* TaAs (tantalum monoarsenide) (#160): MACE-MPA-0 (machine-learned potential) volume 17.6 Å³ per atom